According to B3LYP-D4/C-PCM, the oxidation of the Ge–Si linkage in the SiGe model compound Ge(SiH$_3$)$_2$F–SiH$_3$ with AcOOH in H2O (stepwise oxidation mechanism, 3 additional explicit waters, etchant concentration 1 mol/L) (remark: this method missed its lab check; ωB97M-V's barriers for Ge and SiGe are far above those from measured etch rates) has a Gibbs energy change at 25 °C on going from the structure at the foot of the ωB97M-V barrier to the one at its top of 74.8 kJ mol⁻¹.